monoclinic Ga2O3, complex of an aluminum substitutional on gallium and a calcium substitutional on gallium | HSE | E(+1/0) - E_VBM 0.47 eV | E_CBM - E(+1/0) 3.71 eV | E(0/−1) - E_VBM 0.81 eV | E_CBM - E(0/−1) 3.37 eV
strontium tantalum oxide (SrTa2O6) (space group C2/m, monoclinic), (010) slab, SrTa2O6-terminated, with SrTa2O6 beneath, from the bulk band edges | r²SCAN | ionization energy 6.97 eV
Hg3Se2Cl2 (space group I2_13, cubic), chlorine vacancy defect, optimal growth conditions for forming the defect | r²SCAN+rVV10 with HSE06 band edges | formation energy (EF = Eg/2) 0.11 eV
Sr2SiO4(011) slab (space group Fddd, orthorhombic), Sr-terminated, with O beneath | r²SCAN | γ_surf 0.91 J/m²
YAuGeTe3 (space group Cmcm, orthorhombic) | r²SCAN+rVV10 | E_exfol 21.8 meV/Å^2 | layer exfoliation energy (ΔE_exf) 84 meV per atom | single-layer ionisation potential 4.26 eV | depth of the monolayer conduction band minimum below the vacuum level 4.20 eV
Sr2ZnMoO6 (space group I4/m), Al on Zn's site | HSE (remark: further charges may be stable) | E(+1/0) - E_VBM 3.30 eV | E_CBM - E(+1/0) 0.34 eV
antiperovskite La3InO(110) slab (space group Pm-3m, cubic), terminated by 2 La, with LaInO beneath | r²SCAN+rVV10 | WF 2.77 eV
calcium bismuth oxide (CaBi2O6) (space group P4_2/mnm, tetragonal), (001) slab, terminated by half a plane of CaO2, with Bi beneath | r²SCAN | WF 4.54 eV
magnesium scandium iodide (Mg2ScI6) (space group C2/m, monoclinic) | r²SCAN+rVV10 | nearest atom-pair distance across the interlayer gap 4.19 Å
CaGeO3 wollastonite (space group P-1), interstitial H | DD-RSH-CAM | E(+1/−1) - E_VBM 5.83 eV | E_CBM - E(+1/−1) 2.09 eV
Li4Ca(BO3)2 (space group Pnnm, orthorhombic), lithium-on-calcium antisite defect, optimal growth conditions for forming the defect | r²SCAN with HSE06 band edges (remark: further charges may be stable) | defect formation energy of the 0 charge state for EF at the valence band edge 1.46 eV | defect formation energy of the -1 charge state for EF at the valence band edge 3.32 eV
Ag2GeTeS2 (space group Imm2, orthorhombic), fluorine substitutional on sulfur | r²SCAN+rVV10 with HSE06 band edges | E(+1/−1) - E_VBM 0.81 eV | E_CBM - E(+1/−1) 0.17 eV